DFT-LDA gives the neutral V$_{Bi}$ defect in Bi$_2$AuSb (R$\bar{3}$m, no. 166) (28-atom simulation cell) a density of electronic states g(E) within roughly 0.4 eV on either side of the Fermi level of 0.499 states/eV per atom.
optB88-vdW predicts that the neutral Rh$_{Si}$ defect in Rh$_5$Ti$_2$Si (Pbam, no. 55) (32-atom simulation cell) has a density of electronic states g(E) within roughly 0.4 eV on either side of the Fermi level of 0.560 states/eV per atom.